Simulation summary

formula	system	functional	remark	Fermi level, counted upwards from the conduction band minimum, at which the ion takes two electrons and parts into a neutral O vacancy and a distant ion (charge +1) [eV]
low-density amorphous InGaZnO4 (4.75 g/cm³) with one O atom replaced by F	threefold O site in the pristine host, with Ga at 1.82 Å and In at 2.06 and 2.11 Å	HSE06 (relaxed in HSE06)	a learned potential made the glass; not checked against measurements; one site in one model	0.18